DFT results

## third intermediate in the aqueous cleavage of the Si-N bond of Si(NH2)(OH)2-NH2 (a cluster model of silicon nitride) by F⁻, 3 further explicit waters, etchant at 1 mol/L, associative path; at this point: adduct
B3LYP-D4/C-PCM results
Si-N distance (bond to the leaving group): 2.066 Å
Si-F distance (new bond): 1.738 Å
angle between the new bond and the bond to the leaving group: 172 degrees

## all-amorphous HfO2-on-InGaZnO4 stack, O atom (bonded to 2 Zn at 1.87 to 1.96 Å and 1 In at 2.07 Å; 1.7 Å from the defect's centre; at the interface) at interstitial H (charge +1; 1.7 Å into the amorphous HfO2 from the interface) in a stack
HSE06 ΔSCF results
remark: atoms' shifts narrowly missed their lab check; one small model of the interface
core-level O 1s binding-energy shift (relative to the same atom without the defect): 0.53 eV

## O vacancy capturing one H in amorphous Ga-Zn-O (Ga:Zn = 1:5), charge -1, H coordinated by 2 Zn (1.56 Å, 1.74 Å), nearest-neighbour O of H at 2.72 Å
r2SCAN results
remark: a learned potential made the glass; this method's wavenumbers just missed their lab check
highest harmonic wavenumber of H: 1776 cm-1
Bader charge of H: -0.41 e

## amorphous In-Zn mixed oxide with a molar In-to-Zn ratio of 1:3, Zn atom (with a share of the trapped electrons; neighbours O at 1.94 and 2.10 Å; nearest metal Zn at 2.40 Å; 4.4 Å from the defect) at an O vacancy holding one H (charge -1; as H on metal; the missing O was bonded to 2 In and 2 Zn; nearest metals Zn at 1.8 Å, In at 2.0 Å, In at 2.3 Å, Zn at 2.4 Å and Zn at 3.3 Å)
LAK ΔSCF on r2SCAN geometries results
remark: not checked against measurements; a learned potential made the glass; it may ionize in a larger cell; metals trap two of the electrons, and in HSE06 such forms are almost never as stable as charge +1; without the cell's charged background, about 0.2 eV higher per unit of positive charge
core-level Zn 2p binding-energy shift (relative to its element's mean in the defect-free film): 0.20 eV

## AlH(acac) on Co(0001), acac: acetylacetonate
rev-vdW-DF2 results
net Bader charge on the adsorbate: 0.68 e
work function change on adsorption (one adsorbate per 0.85 nm²): -1.55 eV
highest harmonic wavenumber of the adsorbate: 3119 cm-1

## am-Ga2O3, Ga atom (bonded to 4 O and 1 H; to 5 O without the defect; 1.78 Å from the defect) at an O vacancy holding two H (charge +2; as one H on metal and a hydroxyl; the missing O was bonded to 3 Ga; nearest metals Ga at 1.8 Å, Ga at 1.8 Å, Ga at 2.6 Å, Ga at 3.1 Å and Ga at 3.5 Å)
r2SCAN results
remark: not checked against measurements; a learned potential made the glass; without the cell's charged background, about 0.2 eV higher per unit of positive charge; with the core hole its sign may differ
initial-state Ga 1s binding-energy shift (relative to its element's mean in the defect-free film): 0.75 eV
initial-state Ga 1s binding-energy shift (relative to the same atom without the defect): 0.78 eV

## reaction AlH(Cp)* → Al(Cp)* + H* on Al-terminated Al3Ta(110)
harmonic transition-state theory on r2SCAN+rVV10//rev-vdW-DF2 results
remark: the same calculation in rev-vdW-DF2 missed its lab check on barriers; the saddle is mainly another motion than the bond's breaking
log10 of the forward rate constant in s⁻¹ (200 °C): 5.9
log10 of the forward rate constant in s⁻¹ (300 °C): 7.2
log10 of the forward rate constant in s⁻¹ (400 °C): 8.2

## 180° domain wall parallel to (10-10) in Al0.750Mg0.167Ta0.083N (wurtzite, P6_3mc), zigzag IDB*, single disorder realization, 216 sites
r2SCAN+rVV10 results
lattice constant a (of a single domain): 3.192 Å
lattice constant c (of a single domain): 4.978 Å

## α-quartz SiO2 in #154, H–Al complex (H(i)–Al(Si)), charge +1, spin 1/2, about C1 symmetry, nucleus: Si with 4 O at 1.59 to 1.67 Å, 1.67 Å from the atom with the most spin
HSE06 results
remark: HSE06, which gave the structure, may spread the hole too far; the isotropic part lacks core polarization
isotropic ²⁹Si hyperfine coupling a: 24.4 MHz
axial ²⁹Si hyperfine coupling b (A∥ = a + 2b): -0.52 MHz

## 2×1-reconstructed Si0.5Ge0.5(100) surface, one Cl per dimer atom, removal of one surface atom as SiCl(g), simulation cell with a 1.23 nm² cross-section parallel to the surface
rev-vdW-DF2//r2SCAN+rVV10 results
remark: not checked against measurements; an upper bound; one random arrangement of the alloy
removal energy (at the easiest site found, with any ligands taken from the surface): 4.82 eV

## the gas-phase dissociation BBr2I → BBr2 + I
B2GP-PLYP-D3(BJ)//ωB97X-D3(BJ) results
remark: not checked against measurements
bond dissociation energy at 0 K: 3.38 eV

## gaseous TiI3, name: titanium triiodide
PBE0-D3(BJ)//ωB97X-D3(BJ) results
remark: not checked against measurements
adiabatic ionization energy: 8.30 eV
adiabatic electron affinity: 2.57 eV